GGA-PBEsol predicts that BeAs2 [C2/c] (+1.6% biaxial strain in the (001) plane, other dimensions held) (remark: doubtful: the gap is so narrow that the bands may be inverted) has a harmonic average of the effective mass of holes over crystal directions of 0.139 m_0. r²SCAN+D4 gives C5H4N2O3Te2 [P-1] a harmonic average of the effective mass of holes over crystal directions of 2.613 m_0. r²SCAN predicts that L12 AlFe3 [Pm-3m] (remark: doubtful) has a mean Fermi speed of 3.449 10⁵ m/s. LDA gives PtSSe [P6_3mc] a harmonic average of the effective mass of holes over crystal directions of 1.006 m_0.